First-principles data

Q: What does optB88-vdW give for a neutral Ti vacancy (next to 8 Ti) in Ti3Ag2 (I4/mmm) (25-atom cell, Ag-rich) (remark: doubtful: it includes the strain energy of another functional's geometry)?
A: The E_form is 1.57 eV.

Task: estimate the SCAN+rVV10 result for neutral Ag_La in La2Rh4AgAs3 (P-4m2) (relative to the pure elements, supercell of 30 atoms) (remark: doubtful: it includes the strain energy of another functional's geometry).
Answer: E_form 3.61 eV

Q: What does r2SCAN meta-GGA give for neutral v_V in Mg2VO3 (Immm) (relative to the pure elements, supercell of 48 atoms)?
A: The E_form is 0.92 eV.

Task: estimate the SevenNet-l3i5 (machine-learned potential) result for neutral H_i in Mn2Rh6B (Fm-3m) (relative to the pure elements, supercell of 36 atoms).
Answer: E_form 0.02 eV

Task: estimate the r2SCAN meta-GGA result for neutral P_Te (site 2 of 2) in Y4SnPTe2 (P2/m) (relative to the pure elements, supercell of 32 atoms).
Answer: E_form -0.22 eV

Task: estimate the SevenNet-0 (machine-learned potential) result for a neutral W-on-Mo antisite in Nb2W3Mo2 (R-3m) (28-atom cell, from the pure elements).
Answer: E_form 0.01 eV

Task: estimate the DFT-LDA result for neutral V_S (site 4 of 4) in Cd5HgS4Se2 (P3m1) (relative to the pure elements, supercell of 36 atoms) (remark: doubtful: it includes the strain energy of another functional's geometry).
Answer: E_form 3.22 eV

Q: What does r2SCAN meta-GGA give for neutral V_Nb (site 4 of 4) in Ta4Nb4AsP7 (Cm) (relative to the pure elements, supercell of 32 atoms)?
A: The E_form is 4.71 eV.